DFT results

With ωB97X-D3(BJ), we obtain for the gas-phase abstraction Rh(EtCp)(chd) + H → Rh(cyclo[C(CHCH3)CHCHCHCH])(chd) + H2 (chd: 1,3-cyclohexadiene) a reacting C-H bond length in reactant 1 of 1.10 Å, a Mayer's bond order for the reacting carbon-hydrogen bond in the first-listed reactant of 0.94, a Rh Hirshfeld charge (first reactant) of 0.33 e and a net atomic charge on the first reactant's reaction-site C from Hirshfeld population analysis of -0.07 e.

Calculations on the gas-phase abstraction Ru(dmbd)(CO)3 + Cl → Ru(CH3C(CH2)C(CH2)CH2)(CO)3 + HCl (dmbd: 2,3-dimethylbutadiene) with ωB97X-D3(BJ) yield a reacting C-H bond length in reactant 1 of 1.10 Å, a Mayer's bond order for the reacting carbon-hydrogen bond in the first-listed reactant of 0.96, a Ru Hirshfeld charge (first reactant) of 0.29 e and a net atomic charge on the first reactant's reaction-site C from Hirshfeld population analysis of -0.11 e.

Calculations on the transition state of the gas-phase abstraction Si(CH3)4 + OH → Si(CH2)(CH3)3 + H2O (doublet path) with ωB97X-D3(BJ) yield a bond-breaking C···H distance of 1.19 Å, a Mayer bond order (MBO) of the C–H bond being broken of 0.71, a d(O–H) of the forming bond of 1.38 Å and a Mayer bond order (MBO) of the O–H bond being formed of 0.34.

Calculations on the transition state of the gas-phase oxidative addition WCp2 + CH4 → WH(CH3)Cp2 (step 2 of the 2-step singlet mechanism) with ωB97X-D3(BJ) yield a C–H distance (bond broken in the reaction) of 1.30 Å, a C-H MBO (bond broken on reaction) of 0.51, a d(W–C) for the bond formed by the reaction of 2.44 Å, a Mayer bond order of the W–C bond formed in the reaction of 0.46, a d(W–H) for the bond formed by the reaction of 1.79 Å and a Mayer bond order of the W–H bond formed in the reaction of 0.44.

Calculations on the gas-phase oxidative addition Co(CO)2(NO) + CH4 → CoH(CH3)(CO)2(NO) with ωB97X-D3(BJ) (remark: spin-contaminated; a species has a lower, rearranged form; the path may end in a higher isomer of the product) yield a product C-H distance for the bond that was broken of 3.52 Å, a C–H Mayer bond order in the product (broken bond) of 0.06, a r(Co–C) for the bond formed in the product of 2.03 Å, a product Mayer bond order for the newly created Co–C bond of 0.83, a r(Co–H) for the bond formed in the product of 1.50 Å and a product Mayer bond order for the newly created Co–H bond of 0.69.

With ωB97X-D3(BJ), we obtain for gaseous CHI2⁺ (singlet, cation of: diiodomethyl radical) a R_C–H of 1.088 Å, a distance between the central C atom and a coordinating I atom of 1.969 Å, a H–C–I angle of 117 ° and a bond angle ∠(I–C–I) of 126 °.

Calculations on the reactant complex of the gas-phase abstraction Cu(iPr-amd) + OH → Cu(CH3CH(CH3)NC(CH3)NC(CH3)CH3) + H2O (doublet; iPr-amd: N,N'-diisopropylacetamidinate) with ωB97X-D3(BJ) yield a C–H distance (bond broken in the reaction) of 1.11 Å, a C-H MBO (bond broken on reaction) of 0.91, a d(O–H) for the bond formed by the reaction of 5.33 Å and a Mayer bond order of the O–H bond formed in the reaction of 0.00.

With ωB97X-D3(BJ), we obtain for the reactant complex of the gas-phase abstraction Ru(cymene)(tmm) + H → Ru(cyclo[C(CH(CH2)(CH3))CHCHC(CH3)CHCH])(tmm) + H2 (doublet; cymene: p-cymene, tmm: trimethylenemethane) a C–H distance (bond broken in the reaction) of 1.10 Å, a C-H MBO (bond broken on reaction) of 0.97, a H–H distance (bond formed in the reaction) of 6.11 Å and a bond order (Mayer) of the H-H bond created by the reaction of 0.00.

Calculations on gaseous CH3⁺ (singlet, cation of: methyl radical) with ωB97X-D3(BJ) yield a distance between the central C atom and a coordinating H atom of 1.093 Å and a bond angle ∠(H–C–H) of 120 °.

Calculations on the transition state of the gas-phase abstraction Pt(CH3)2(cod) + CH3 → Pt(cyclo[CH2CH2CHCHCH2CHCHCH])(CH3)2 + CH4 (doublet path; cod: 1,5-cyclooctadiene) with ωB97X-D3(BJ) yield a bond-breaking C···H distance of 1.28 Å, a Mayer bond order (MBO) of the C–H bond being broken of 0.56, a d(C–H) of the forming bond of 1.44 Å and a Mayer bond order (MBO) of the C–H bond being formed of 0.48.

With ωB97X-D3(BJ), we obtain for the reactant complex of the gas-phase abstraction Ti(N(CH3)2)3Cp + H → Ti(CH3NCH2)(N(CH3)2)2Cp + H2 (spin multiplicity 2) a C–H distance (bond broken in the reaction) of 1.11 Å, a C-H MBO (bond broken on reaction) of 0.94, a H–H distance (bond formed in the reaction) of 2.97 Å and a bond order (Mayer) of the H-H bond created by the reaction of 0.00.

Calculations on gaseous CH2ClBr (name: bromochloromethane) with ωB97X-D3(BJ) yield a distance between the central C atom and a coordinating H atom of 1.085 Å, a R_C–Cl of 1.759 Å, a R_C–Br of 1.924 Å, a Br–C–Cl angle of 113 °, a Br–C–H angle of 108 ° and a Cl–C–H angle of 109 °.

With ωB97X-D3(BJ), we obtain for gaseous CHClI2⁻ (doublet, in loosely held pieces, anion of: chlorodiiodomethane) a R_C–H of 1.094 Å, a R_C–Cl of 1.699 Å and a minimum internuclear distance r_min(C–I) of 2.047 Å.

With ωB97X-D3(BJ), we obtain for the transition state of the gas-phase abstraction Ru(PhEt)(chd) + H → Ru(cyclo[CH2CHCHCHCHCH])(PhEt) + H2 (doublet path; PhEt: ethylbenzene, chd: 1,3-cyclohexadiene) a bond-breaking C···H distance of 1.29 Å, a Mayer bond order (MBO) of the C–H bond being broken of 0.55, a forming-bond distance r(H–H) of 1.00 Å and a H-H Mayer bond order (forming bond) of 0.40.

Calculations on the reactant complex of the gas-phase abstraction Mo(N(CH3)2)4 + OH → Mo(CH3NCH2)(N(CH3)2)3 + H2O (spin multiplicity 2) with ωB97X-D3(BJ) yield a C–H distance (bond broken in the reaction) of 1.10 Å, a C-H MBO (bond broken on reaction) of 0.94, a d(O–H) for the bond formed by the reaction of 2.23 Å and a Mayer bond order of the O–H bond formed in the reaction of 0.00.

With ωB97X-D3(BJ), we obtain for the reactant complex of the gas-phase abstraction Ru(dmpd)2 + H → Ru(CH3C(CH2)CHC(CH2)CH2)(dmpd) + H2 (doublet; dmpd: 2,4-dimethylpentadienyl) a C–H distance (bond broken in the reaction) of 1.10 Å, a C-H MBO (bond broken on reaction) of 0.96, a H–H distance (bond formed in the reaction) of 2.44 Å and a bond order (Mayer) of the H-H bond created by the reaction of 0.00.

With ωB97X-D3(BJ), we obtain for the reactant complex of the gas-phase reaction Al(CH3CH(CH3)O)(CH3)2 + Si(O)(OSiH3)3 → Al(CH3CH(CH2)O)(CH3)2 + Si(OH)(OSiH3)3 (doublet; second reactant: a molecular model of a non-bridging oxygen, which is an Si-O radical; surface modeled: silica) a C–H distance (bond broken in the reaction) of 1.10 Å, a C-H MBO (bond broken on reaction) of 0.96, a d(O–H) for the bond formed by the reaction of 4.08 Å and a Mayer bond order of the O–H bond formed in the reaction of 0.00.

Calculations on the gas-phase abstraction Mo(PhEt)2 + H → Mo(cyclo[C(CHCH3)CHCHCHCHCH])(PhEt) + H2 (PhEt: ethylbenzene) with ωB97X-D3(BJ) yield a reacting C-H bond length in reactant 1 of 1.10 Å, a Mayer's bond order for the reacting carbon-hydrogen bond in the first-listed reactant of 0.94, a Mo Hirshfeld charge (first reactant) of 0.24 e and a net atomic charge on the first reactant's reaction-site C from Hirshfeld population analysis of -0.07 e.

Calculations on gaseous CHCl3⁺ (doublet, cation of: trichloromethane) with ωB97X-D3(BJ) yield a R_C–H of 1.087 Å, a minimum center–ligand bond length r(C–Cl) of 1.691 Å, a largest C–Cl separation between centre and ligand of 1.789 Å, a Cl-C-Cl bond angle (min.) of 88 °, a maximum Cl–C–Cl valence angle of 116 ° and a smallest Cl–C–H bond angle of 110 °.

Calculations on gaseous SiI3N(C(CH3)(NCH3))(CH3) with PBE0-D3(BJ) yield a R(C-H) of 1.09 Å, a nearest-neighbour C–N distance of 1.300 Å, a length of the longest C-N bond of 1.44 Å, a C-C distance of 1.48 Å, a R(Si-N) of 1.80 Å and a nearest-neighbour Si–I distance of 2.480 Å.

With ωB97X-D3(BJ), we obtain for the transition state of the gas-phase oxidative addition Ir(EtCp) + CH4 → IrH(EtCp)(CH3) (singlet path, step 2 of 2) a C–H distance (bond broken in the reaction) of 1.24 Å, a C-H MBO (bond broken on reaction) of 0.62, a d(Ir–C) for the bond formed by the reaction of 2.18 Å, a Mayer bond order of the Ir–C bond formed in the reaction of 0.44, a d(Ir–H) for the bond formed by the reaction of 1.74 Å and a Mayer bond order of the Ir–H bond formed in the reaction of 0.42.

Calculations on gaseous HCN (name: hydrogen cyanide) with ωB97X-D3(BJ) yield a R_C–H of 1.069 Å, a R_C–N of 1.146 Å and a H–C–N angle of 180 °.

With ωB97X-D3(BJ), we obtain for the transition state of the gas-phase abstraction Ru(chd)(CO)3 + H → Ru(cyclo[CH2CHCHCHCHCH])(CO)3 + H2 (doublet path; chd: 1,3-cyclohexadiene) a bond-breaking C···H distance of 1.27 Å, a Mayer bond order (MBO) of the C–H bond being broken of 0.57, a forming-bond distance r(H–H) of 1.02 Å and a H-H Mayer bond order (forming bond) of 0.40.

Calculations on SiH2I2 + CH3 → SiHI2 + CH4 (abstraction, gas phase) with ωB97X-D3(BJ) yield a distance between the newly bonded C and H atoms in the second product of 1.10 Å, a second-product Mayer bond order for the newly created C–H bond of 1.00 and a q_Hirshfeld(C) in product 2 of -0.17 e.

Calculations on the reactant complex of the gas-phase abstraction Ir(MeCp)(cod) + H → Ir(cyclo[CH2CH2CHCHCH2CHCHCH])(MeCp) + H2 (doublet; cod: 1,5-cyclooctadiene) with ωB97X-D3(BJ) yield a C–H distance (bond broken in the reaction) of 1.10 Å, a C-H MBO (bond broken on reaction) of 0.94, a H–H distance (bond formed in the reaction) of 5.16 Å and a bond order (Mayer) of the H-H bond created by the reaction of 0.00.

Calculations on gaseous CHFClBr (name: bromochlorofluoromethane) with ωB97X-D3(BJ) yield a R_C–H of 1.086 Å, a R_C–F of 1.349 Å, a R_C–Cl of 1.754 Å, a R_C–Br of 1.924 Å, a Br–C–Cl angle of 111 ° and a Br–C–F angle of 109 °.

With ωB97X-D3(BJ), we obtain for the gas-phase abstraction Ir(acac)(cod) + OH → Ir(cyclo[CH2CH2CHCHCH2CHCHCH])(acac) + H2O (acac: acetylacetonate, cod: 1,5-cyclooctadiene) a reacting C-H bond length in reactant 1 of 1.10 Å, a Mayer's bond order for the reacting carbon-hydrogen bond in the first-listed reactant of 0.94, an Ir Hirshfeld charge (first reactant) of 0.20 e and a net atomic charge on the first reactant's reaction-site C from Hirshfeld population analysis of -0.07 e.

Calculations on an intermediate of the gas-phase oxidative addition RhCp(CO) + CH4 → RhH(CH3)Cp(CO) (singlet, with both the old and the new bonds) with ωB97X-D3(BJ) yield a C–H distance (bond broken in the reaction) of 1.14 Å, a C-H MBO (bond broken on reaction) of 0.82, a d(Rh–C) for the bond formed by the reaction of 2.47 Å, a Mayer bond order of the Rh–C bond formed in the reaction of 0.25, a d(Rh–H) for the bond formed by the reaction of 1.87 Å and a Mayer bond order of the Rh–H bond formed in the reaction of 0.20.

Calculations on gaseous CH3Cl with PBE0-D3(BJ) yield a distance from the central C to the ligand H atom of 1.086 Å, a distance from the central C to the ligand Cl atom of 1.774 Å, an intrinsic atomic orbital partial charge on the central carbon of -0.52 e and a net atomic charge of the central carbon atom by Bader partitioning of 0.14 e.

Calculations on gaseous CHCl2I⁻ (doublet, in loosely held pieces, anion of: dichloroiodomethane) with ωB97X-D3(BJ) yield a R_C–H of 1.092 Å, a minimum internuclear distance r_min(C–Cl) of 1.704 Å and a R_C–I of 3.780 Å.

Calculations on the gas-phase abstraction Ir(EtCp)(chd) + H → Ir(cyclo[C(CH2CH2)CHCHCHCH])(chd) + H2 (chd: 1,3-cyclohexadiene) with ωB97X-D3(BJ) yield a reacting C-H bond length in reactant 1 of 1.10 Å, a Mayer's bond order for the reacting carbon-hydrogen bond in the first-listed reactant of 0.97, an Ir Hirshfeld charge (first reactant) of 0.15 e and a net atomic charge on the first reactant's reaction-site C from Hirshfeld population analysis of -0.12 e.

Calculations on the transition state of the gas-phase abstraction Mo(PhEt)2 + H → Mo(cyclo[C(CH2CH2)CHCHCHCHCH])(PhEt) + H2 (doublet path; PhEt: ethylbenzene) with ωB97X-D3(BJ) yield a bond-breaking C···H distance of 1.38 Å, a Mayer bond order (MBO) of the C–H bond being broken of 0.45, a forming-bond distance r(H–H) of 0.93 Å and a H-H Mayer bond order (forming bond) of 0.54.